Simulation summary

crystal & symmetry & system & functional & remark & result \\
\hline
alpha-gallium nitride & - & W interstitial defect (W_{i}), charge +2, spin 1, about Cs symmetry, nucleus: Ga with 4 N at 1.92 to 1.97 Å, 3.29 Å from the atom with the most spin, mean of 2 alike & r2SCAN on HSE06 geometries & the sign means little, as η is near 1 & ⁶⁹Ga quadrupole coupling constant 12.5 MHz \\
the aqueous oxidation of the Si-Si bond of SiHF2-SiH3 (a cluster model of silicon) by ClO⁻ & - & 3 further explicit waters, etchant at 1 mol/L, multistep oxidation & ωB97M-V/SMD//B3LYP-D4 & this method missed its lab check; no saddle was found, so a constrained structure stands in for it & electronic energy of the second transition state relative to the separated reactants (Si-O forms and Si-O breaks) -33.8 kJ/mol \\
uncharged 180° domain wall in an SnS-type monolayer of PbGeSe2 (Ge and Se above, Pb and Se below) & - & started on a row with an upper metal, two walls per 10 cells & DFT-LDA & not checked against measurements; the wall may be at a saddle, and functionals differ widely & domain-wall energy per unit length (negative when stripes are favoured) 35.88 meV/Å; domain wall thickness from the maximum gradient between adjacent rows 6.5 angstrom; polar displacement ratio u_max/u_0 (peak between walls over uniform layer) 1.08 \\
HfF4(-111) & - & reaction Hf(OCH3)2* + F* + CH3OH(g) → Hf(OCH3)3* + HF(g) at a top Hf atom (originally bonded to 6 F), periodic surface cell, 1.78 nm² in area & ωB97M-V//r2SCAN+rVV10 & not checked against measurements; a state may be metastable & reaction energy of the ligand's uptake 0.27 eV \\
MoH(O)2Cl + SiH4 → MoH2(O)2 + SiH3Cl (gas-phase ligand exchange) & - & - & PBE0-D3(BJ)//ωB97X-D3(BJ) & not checked against measurements & ΔH of reaction at 298 K 66.1 kJ/mol \\
iPrOH adsorbed on fluorinated monoclinic ZrO2(-111), with 18.0 F per nm² & - & undissociated, 0.75 molecules/nm² & r2SCAN+rVV10 & the surface is metastable, as it has a lower form; a bond of the surface opens & d_min(O_ads-Zr_surf) 2.24 angstrom; length of the shortest O-H···F H-bond, measured from the adsorbate H atom to the acceptor 1.64 angstrom; largest Δr(C–O) upon adsorption 0.050 angstrom; largest Δr(O–H) upon adsorption 0.019 angstrom; largest Δr(C–H) upon adsorption -0.013 angstrom \\
α-cristobalite SiO2(101) slab with single (Q3) silanols at a coverage of 4.9 nm⁻² & - & C atom (in C12H31GaN3; bonded to 3 H and C; C-C 1.51 Å) of reacted Ga(NEt2)3 (turned into C12H31GaN3 (with H from the slab, on O)), coverage = 0.61/nm2 & r2SCAN on r2SCAN+rVV10 geometries & other products may be lower & ground-state q_Bader(C) 0.04 e; Bader charge on C in the core-hole state, including the charge of the hole -1.11 e; number of electrons gained by the adsorbate on core-hole formation from Bader analysis, which overestimates the charge transfer 0.08 \\
Ga2O3 in the amorphous phase & - & O atom (neighbours Ga at 1.91 Å (which has 5 O), Ga at 1.96 Å (5 O), Ga at 1.99 Å (5 O); 2.78 Å from the defect) at interstitial H (charge -1; as H on metal; nearest metals Ga at 1.5 Å, Ga at 2.5 Å, Ga at 2.8 Å, Ga at 3.0 Å and Ga at 3.2 Å) & LAK on r2SCAN geometries & such values missed their lab check; a learned potential made the glass; usually not the lowest form at this charge; includes a lasting rearrangement of the glass & NQCC C_Q for ¹⁷O 3.46 MHz; asymmetry parameter η of the electric field gradient tensor 0.72 \\
A-type lanthanum oxide & - & La-site Bi (Bi_{La}) & r2SCAN meta-GGA & - & displacement of Bi from the lattice site in charge state -2 0.25 angstrom \\
gaseous BBr3(NHMe2) & - & name: tribromo(dimethylamine)boron & G0W0@ωB97X-D3(BJ)//ωB97X-D3(BJ) & not checked against measurements & negative of the energy of occupied level 14 relative to vacuum, counted from the highest, degenerate levels grouped 23.0 eV; negative of the energy of occupied level 15 relative to vacuum, counted from the highest, degenerate levels grouped 23.3 eV; negative of the energy of occupied level 16 relative to vacuum, counted from the highest, degenerate levels grouped 23.6 eV; negative of the energy of occupied level 17 relative to vacuum, counted from the highest, degenerate levels grouped 23.9 eV; negative of the energy of occupied level 18 relative to vacuum, counted from the highest, degenerate levels grouped 24.3 eV; negative of the energy of occupied level 19 relative to vacuum, counted from the highest, degenerate levels grouped 30.9 eV \\
diamond cubic silicon & - & Zn–Co complex (Zn_{Si}–Co_{i}), charge 0, spin 1/2, about Cs symmetry, nucleus: Co with 1 Zn at 2.40 Å and 9 Si at 2.46 to 2.84 Å, part of the defect and with the most spin & HSE06 hybrid DFT & the ground state is unsure; may be spin-contaminated & spin-up minus spin-down electron count in the atom's Voronoi cell 1.710 electrons; s-projected spin magnetization within the atom's PAW sphere 0.011 electrons; p-projected spin magnetization within the atom's PAW sphere 0.008 electrons; integrated d spin density inside the atomic PAW sphere 1.701 electrons \\
the reaction Ir(C2H4)2(Cp)* → Ir(C2H4)2* + (Cp)* on Ir(111) precovered with 5.6 CO per nm² & - & 1.61 nm² cell & rev-vdW-DF2 & this method missed its lab check on clean surfaces' barriers; any barrier to entering the layer is left out; DFT didn't follow the whole path & TS energy vs. gas-phase reactant -0.18 eV \\
amorphous indium gallium zinc oxide with an atomic ratio of In:Ga:Zn = 4:1:1 & - & O atom (bonded to 3 In at 2.04 to 2.23 Å), undefected host, quenched structure no. 6 & r2SCAN with semicore states & such values missed their lab check; a learned potential made the glass & NQCC C_Q for ¹⁷O 5.23 MHz \\
clean aluminum (111) surface & - & ordered monolayer of the carboxylic acid C12H22O2 (R-COOH → RCOO* + ½ H2, R = undec-10-enyl), 4.15 molecules per square nanometre, with 2 in the computational cell & optB88-vdW on rev-vdW-DF2 geometries & not checked against measurements; a thicker slab binds a little more weakly & ΔE_rxn per molecule (vs uncoated surface + gas, negative if favourable) -3.10 eV \\
θ-TaN(0001), with a full layer of NH in the places of the next N & - & band of the bend of NH bonded to three Ta (mixed with the symmetric Ta-N stretch of NH bonded to three Ta; the 2nd highest in wavenumber of 3 such; 10 modes per cell), computational cell 0.9 nm² in area & rev-vdW-DF2 & such values missed their lab check in r2SCAN+rVV10; an idealized termination & intensity-weighted average harmonic wavenumber 716 cm^-1 \\
aqueous-phase scission of the Si-O linkage by HF2⁻ in the Si(CH3)F2-OSiH3 cluster representing an organosilicate low-κ dielectric & - & 3 extra explicit H2O, [etchant] = 1 M, associative pathway & ωB97M-V/SMD//B3LYP-D4 & this method missed its lab check; the vibrations don't confirm a saddle & electronic energy of TS2 (H transfer) relative to the separated reactants -22.3 kJ/mol; electronic energy of the silicon–oxygen bond cleavage transition state (TS3) referenced to the infinitely separated reactants -14.4 kJ/mol \\
decomposition of chemisorbed or physisorbed CH3CH2CH2CH3 to surface-bound CH3CH2CH2CH2 and H on Co/Si-terminated CoSi2(110) & - & - & harmonic transition-state theory on RPBE//rev-vdW-DF2 & - & log10 of the backward rate constant in site⁻¹ s⁻¹ at 300 °C and unit coverages 6.0; log10 of the reactive sticking coefficient at 300 °C -15.2 \\
the reaction BH3* + F* → BH2* + HF* on Rh(111) precovered with 11.9 F per nm² & - & 1.01 nm² cell & RPBE//rev-vdW-DF2 & not checked against measurements; an adsorbed state may be short-lived & ΔE_rxn (species adsorbed separately) -2.46 eV \\
aminated monoclinic HfO2(001) bearing 3.8 μ-NH2 and 3.8 μ-OH per nm² & - & band of the Mo-Cl stretch of Cl bonded to Mo (mixed with the skeletal bend at Hf bonded to N and six O; one mode per cell) at the reacting site after the step N-H* + MoO2Cl2 → N-MoO2Cl* + HCl, computational cell 1.1 nm² in area & DFT (PBEsol) & not checked against measurements; the product may have lower forms; less sure, as it couples to atoms that were held; rough, from few k-points & IR intensity per cell summed over both in-plane directions 59 km/mol \\
amorphous Ga-Zn oxide (Ga:Zn = 2:1) & - & O atom (neighbours Ga at 1.85 Å (which has 4 O), Zn at 1.87 Å (3 O), Zn at 1.96 Å (4 O); 2.86 Å from the defect) at an O vacancy holding one H (charge +1; as H on metal; the missing O was bonded to 2 Ga and 1 Zn; nearest metals Ga at 2.1 Å, Zn at 2.4 Å, Ga at 2.5 Å, Ga at 2.6 Å and Zn at 3.2 Å) & LAK ΔSCF on r2SCAN geometries & not checked against measurements; a learned potential made the glass; without the cell's charged background, about 0.2 eV higher per unit of positive charge & O 1s binding energy relative to the average for oxygen in the defect-free film 0.05 eV \\
subsurface interstitial B under the Si/Ti-terminated Ti5Si3(0001) surface & - & 2.1 B atoms/nm², most stable site 2.15 to 4.3 Å deep & RPBE on rescaled rev-vdW-DF2 geometries & the same calculation in rev-vdW-DF2 missed its lab check on pure metals & boron absorption energy (gas reference: BH3 minus 3/2 H2, negative for exothermic uptake) -1.92 eV; relative energy vs. surface B -1.73 eV \\
surface-hydroxylated α-Al2O3(0001) with bridge-bonded OH at an areal density of 15.3 nm⁻² & - & band of the Al-O stretch of OH bonded to two Al (5 modes per cell) at the reacting site before the step O-H* + O-HfCl3* → (O)2HfCl2* + HCl (earlier: HfCl4 binds at O-H and loses Cl as HCl), computational cell 1.4 nm² in area & r2SCAN+rVV10 & such values missed their lab check in r2SCAN+rVV10; less sure, as it couples to atoms that were held & intensity-weighted average harmonic wavenumber 697 cm^-1; harmonic wavenumber after deuteration (H → D) 683 cm^-1 \\
MoOCl4* → MoCl4* + O* on I-precovered, Si-terminated tetragonal MoSi2(112) (5.6 I/nm²) & - & slab area 1.24 × 10⁻¹⁴ cm² per cell & harmonic transition-state theory on rev-vdW-DF2 & this method missed its lab check on clean surfaces' barriers; the barrier may be too high, as the path starts above the reactants' lowest state; the surface itself rearranges; the layer rearranges into a higher form than its reference, and a lower one may exist; the search may have missed a lower arrangement of the layer; any barrier to entering the layer is left out; may be too fast, as any rise to the separated fragments isn't counted & common logarithm of the reaction probability per surface collision from the gas phase at 300 °C, layer blocking not included -7.6 \\
Al/Y co-doped HfO2 (3.12/3.12 cat.%, antipolar o-phase, Pbca) with 1.56% of its O sites vacant for charge balance & - & cell and ions relaxed to zero stress, single Hf30AlYO63 SQS cell & HSE06 on r2SCAN+rVV10 geometries & not checked against measurements & E_HOMO − E_HOMO(polar Pca2_1 phase), anion-aligned -0.12 eV; lowest unoccupied level relative to that of the polar Pca21 phase, aligned at the anions 0.26 eV \\
interstitial H near the interface of SiO2 on the polar faces of Al0.25Ga0.75N & - & 0.0 Å into the amorphous SiO2 from interface 2, the N face, (000-1), of Al0.25Ga0.75N against SiO2, bonded to 1 O at charge +1, bonded to 1 N at charge -1 & HISS & one site in one model; the H stays a proton, with its electrons on the stack's own atoms; its depth differs with its charge; the same calculation in HSE06 missed its lab check & disproportionation energy U_eff for 2 D^q → D^(q+1) + D^(q−1), q = 0 -0.02 eV \\
TaCl2F3 + HCl → TaCl3F2 + HF protolysis transition state in the gas phase & - & reaction path with 2S+1 = 1 & ωB97X-D3(BJ) & - & H-F distance (forming bond) 1.21 angstrom; Mayer bond index for the forming H-F bond 0.38 \\
ordered Hf0.5Zr0.5O2 & Pc & Si–W complex (Si_{Hf}–W_{Hf}), polar orthorhombic phase, Hf and Zr in alternate (001) planes, charge -1, spin 3/2, about C1 symmetry, nucleus: Zr with 7 O at 2.05 to 2.28 Å, 3.42 Å from the atom with the most spin & HSE06 hybrid DFT & not checked against measurements & ⁹¹Zr nuclear quadrupole coupling constant (NQCC) 14.2 MHz; η_Q 0.80 \\
wurtzite AlN with Zn on 8.33% of the cation sites and Hf on 8.33% of the cation sites & - & (0001) film at +2% biaxial strain, one quasi-random Al40Zn4Hf4N48 cell, uniform polarization reversal through the layered hexagonal structure & r2SCAN+rVV10 & - & mean anion displacement relative to the cations 1.056 angstrom; Z* of an anion averaged over its travel -3.02 e \\
scandium- and hydrogen-doped tetragonal ZrO2 (space group P42/nmc) with Sc on 6.25% of the cation sites and H on 3.12% of the anion sites & - & cell and ions relaxed to zero stress, single Zr30Sc2O62H2 SQS cell & HSE06 hybrid DFT & not checked against measurements & shortest pseudocubic lattice parameter 5.070 angstrom; median of the three pseudocubic lattice parameters 5.070 angstrom; longest pseudocubic axis 5.188 angstrom \\
IrSi (iridium monosilicide) & Pnma & Si-site Bi (Bi_{Si}) & PBEsol on r2SCAN geometries & not checked against measurements & heat of solution of bismuth (references: bulk Bi and bulk Si) 2.91 eV \\
bare WC(0001), ending in W & - & ordered monolayer of the amine C4H11N (R-NH2 → RNH2*, R = butyl) & BEEF-vdW on rev-vdW-DF2 geometries & this kind of calculation missed its lab check & SAM packing density with the lowest energy per adsorbate (3.9 vs 4.55 vs 5.47) 3.90 molecules/nm² \\
InGaZnO4 quenched into the amorphous state at 3 K ps⁻¹ & - & O atom (bonded to 1 In and 3 Zn; 3.30 Å from the defect) at interstitial H (charge -1; as a hydroxyl; nearest metals Zn at 2.5 Å, In at 2.5 Å, Zn at 2.5 Å, In at 2.6 Å and Zn at 2.6 Å) & r2SCAN meta-GGA & such values missed their lab check; a learned potential made the glass; it may ionize in a larger cell; metals trap two of the electrons, and in HSE06 such forms are almost never as stable as charge +1; includes a lasting rearrangement of the glass & NQCC C_Q for ¹⁷O 4.22 MHz; asymmetry parameter η of the electric field gradient tensor 0.39 \\